With DFT-LDA, we obtain for thorium oxide (ThO₂) (space group Fm3̄m) (under biaxial strain of -1% in the (001) plane) (remark: doubtful) a directionally averaged hole effective mass (harmonic mean) of 1.196 mₑ. With r2SCAN meta-GGA, we obtain for AsF₆Tl (space group R3̄) (in the unit cell of KAsF₆) a directionally averaged hole effective mass (harmonic mean) of 3.760 mₑ.